Formula; Space group; Theory; D(EF) [per eV per atom]
NdSbTe; P4/nmm; r2SCAN+rVV10; 0.19
La4GaSe2S; P2/m; r2SCAN+rVV10; 0.50
ScNb₆Sn₆; P6/mmm; r2SCAN; 0.20
K₃NpV₂S₆; C2/m; r2SCAN; 0.57
Au₃GeSb₂; I4/mmm; r2SCAN; 0.44
Sc4InSbO; Cmcm; r2SCAN; 0.53
Sr₂MnPtO₆; I4/m; r2SCAN+U; 0.29
Mg₃PdAg₂; P4/mmm; r2SCAN; 0.30
MoPt₂; Cmcm; r2SCAN; 0.46
BaPd₅Bi₂; Immm; r2SCAN; 0.48
AgAu3Zn4; R-3m; r2SCAN; 0.24
CoPtCu; P4/nmm; r2SCAN; 0.54
Mg₆AgIn₂; P6̄2m; r2SCAN; 0.35
LiMn₅I₁₂; C2/m; r2SCAN+U+rVV10; 0.44
VRuP; P2₁/m; r2SCAN; 0.43
Zr₈Ni₃Au; C222; r2SCAN; 0.92
CaMg6Zn6; P6/mmm; r2SCAN; 0.30
SrSnSi; C2/m; r2SCAN; 0.14
Ti6RhTe2; P-62m; r2SCAN; 0.80
Sr₄PdPt₂; Cm; r2SCAN; 0.37
Ca3In4Ge2; P-62m; r2SCAN; 0.38
Ca₃LaIr₈; P3m1; r2SCAN; 0.60
Zr₂V₃Ru; R3̄m; r2SCAN; 0.91
LaMg₂PtSn; I4mm; r2SCAN; 0.42